## hexagonal lanthanum oxide [P-3m1], N-Si pair (NO–SiLa), charge -1, spin 1/2, on the O site with 4 La at a mean 2.39 Å, about C1 symmetry, nucleus: La with 7 O at 2.41 to 2.94 Å, with the most spin
r2SCAN on HSE06 geometries results
remark: this charge is never the stable one; the cell is far too small for this state; the isotropic part lacks core polarization
isotropic hyperfine constant a_iso of ¹³⁹La: 42.5 MHz
anisotropic ¹³⁹La hyperfine coupling constant b (A∥ = a + 2b): 10.5 MHz

## otherwise bare β2(2×4)-reconstructed InAs(001) surface, reaction C2H5* → H* + C2H4(g) (β-hydride elimination; the group's β H atom goes to a surface As atom that is bonded to its site) at a threefold atom at the trench's edge and the dimer atom that it bears (In-C2H5 and bare As), surface cell area 2.96 nm²
r2SCAN+rVV10 results
remark: not checked against measurements
ΔE to the non-interacting products (reaction energy): 1.13 eV
reaction energy ΔE before by-product desorption, products adsorbed: 0.83 eV
E_des (product): 0.30 eV

## rhombohedral bismuth telluride [R-3m], Y atom occupying a Bi lattice site (YBi), dopant-favourable growth limit, (Δμ_Y, Δμ_Bi) = (-3.55, 0) eV with respect to the elements
r2SCAN+rVV10 with HSE06 band edges results
remark: not checked against measurements
energy of formation for net charge +2 with the electron chemical potential at the VBM: 1.10 eV
energy of formation for net charge 0 with the electron chemical potential at the VBM: 0.20 eV
defect formation energy at mid-gap: 0.20 eV

## amorphous In-Zn mixed oxide with a molar In-to-Zn ratio of 1:2, O atom (bonded to 1 In and 3 Zn; 2.64 Å from the defect) at an O vacancy with one H 2.9 Å away (charge -1; as H on metal; the missing O was bonded to 1 In and 3 Zn; the metals nearest to the vacant site are Zn at 1.5 Å, Zn at 1.6 Å, Zn at 1.9 Å, In at 2.7 Å and In at 2.9 Å)
r²SCAN results
remark: such values missed their lab check; a learned potential made the glass; metals trap two of the electrons, and in HSE06 such forms are almost never as stable as charge +1
¹⁷O quadrupole coupling C_Q (eQV_zz/h): 3.19 MHz
quadrupolar asymmetry: 0.59

## the reaction NiCp2(g) + 3 SiH2Cl2(g) → NiSi(s) + 2 CpH(g) + 2 SiHCl3(g) + H2(g)
r2SCAN+rVV10//rev-vdW-DF2 results
remark: this method missed its lab check, putting depositions too far uphill
reaction energy (electronic): -1.77 eV
free energy of reaction, ΔGr, at 200 °C and a partial pressure of 1 bar for each gas: -2.16 eV
free energy of reaction, ΔGr, at 300 °C and a partial pressure of 1 bar for each gas: -2.25 eV
free energy of reaction, ΔGr, at 400 °C and a partial pressure of 1 bar for each gas: -2.34 eV

## Pd2Si [P-62m], Sc on Si's site, the lowest of the inequivalent sites, rich limits set by the pure elements or spontaneous vacancies, ignoring other compounds
PBEsol on r2SCAN geometries results
remark: not checked against measurements
solution energy of Sc under Pd-rich conditions, relative to bulk Sc: -2.22 eV
solution energy of Sc under Si-rich conditions, relative to bulk Sc: 0.07 eV

## aluminum nitride, Sc-Si pair (ScAl–SiAl), energetically preferred configuration in each charge state
HSE results
remark: not checked against measurements
ΔV_rel (q = +1, EF = EV): 3.4 Å3
relaxation volume for q = +1, EF at the CBM: 10.4 Å3
gradient of formation energy against tensile biaxial strain, (001) plane, charge +1, p-type limit (EF at VBM): -16 meV/%
rate of change of the formation energy with uniaxial-stress tensile strain along [100], q = +1, Fermi energy at the valence band edge, lowest value over orientations: -22 meV/%
maximum strain derivative of the defect formation energy over orientations, uniaxial tension along [100], charge state +1, Fermi level at the VBM: 3 meV/%

## pristine Rh(111), band of the scissor of NH2 bonded to N and Rh (one mode per cell) at the reacting site after the step N2H4 → NHNH2* + H* (N2H4 dissociates at a bond to H), 1.0 nm² supercell
rev-vdW-DF2 results
remark: such values missed their lab check in r2SCAN+rVV10; the product may have lower forms
harmonic normal-mode frequency: 1540 1/cm